Computed values

Crystal  Space group  Case  Theory  Remark  Result
GeSe2  Fdd2  F on Se's site, site 16b at 0.06 0.13 0.67  r2SCAN+rVV10 with HSE06 band edges  -  (+/0) donor level above the valence band 1.29 eV; (+/0) donor level below the conduction band 1.19 eV; (0/-) acceptor level above the valence band 1.38 eV; (0/-) acceptor level below the conduction band 1.10 eV
2H-MoS2  No. 194  Ti_Mo  HSE  -  (0/-) acceptor level above the valence band 0.17 eV; (0/-) acceptor level below the conduction band 1.26 eV; (-/2-) double acceptor level above the valence band 0.61 eV; (-/2-) double acceptor level below the conduction band 0.82 eV
YSbSe3  No. 11  F_Se, 2e site (0.1, 0.25, 0.66)  HSE  -  (+/0) donor level above the valence band 0.99 eV; (+/0) donor level below the conduction band 0.35 eV; (0/-) acceptor level above the valence band 1.10 eV; (0/-) acceptor level below the conduction band 0.23 eV
zinc-blende AlAs  F-43m  Al on As's site  r2SCAN with HSE06 band edges  -  (-/2-) double acceptor level above the valence band 1.83 eV; (-/2-) double acceptor level below the conduction band 0.27 eV
Lu3B5O12  No. 53  Cl_O, Wyck. 4h, x/a = 0, y/b = 0.24, z/c = 0.07  r2SCAN with HSE06 band edges  -  (+/-) transition level above the valence band 5.84 eV; (+/-) transition level below the conduction band 1.33 eV
Cu2CdSiSe4  No. 31  V_Si  r2SCAN with HSE06 band edges  further charges may be stable  (2+/+) double donor level above the valence band 0.27 eV; (2+/+) double donor level below the conduction band 1.30 eV
anatase TiO2  -  Y_Ti-N_O  HSE  N_O–Y_Ti(+4) has rearranged away from the named sites; N_O–Y_Ti(+4) may not be converged; the host may rearrange around N_O–Y_Ti(+4)  (4+/+) transition level above the valence band 2.07 eV; (4+/+) transition level below the conduction band 1.58 eV
1T-PtS2  -  H_i  r2SCAN+rVV10 with HSE06 band edges  further charges may be stable  (+/-) transition level above the valence band 0.84 eV; (+/-) transition level below the conduction band 0.38 eV
4H-SiC  P63mc  As on Si's site next to S on C's site  r²SCAN  -  (3+/2+) triple donor level above the valence band 0.92 eV; (2+/+) double donor level above the valence band 1.07 eV
Ba2Ti4O9F2  No. 12  F_O, Wyckoff position 4i (0.12, 0, 0.35)  HSE  further charges may be stable  (+/0) donor level above the valence band 3.59 eV; (+/0) donor level below the conduction band 0.52 eV
AuPS4  No. 2  V_S, Wyckoff position 2i (0.19, 0.77, 0.48)  r2SCAN+rVV10 with HSE06 band edges  From another starting structure this defect rearranged the whole cell, so a lower form exists, its energies are upper limits, and its levels may be wrong  (0/-) acceptor level above the valence band 1.79 eV; (0/-) acceptor level below the conduction band 0.07 eV
wurtzite AlN  No. 186  As_Al  r2SCAN with HSE06 band edges  -  (2+/0) transition level above the valence band 3.29 eV; (2+/0) transition level below the conduction band 2.31 eV; (0/-) acceptor level above the valence band 4.64 eV; (0/-) acceptor level below the conduction band 0.96 eV; (-/2-) double acceptor level above the valence band 4.66 eV; (-/2-) double acceptor level below the conduction band 0.94 eV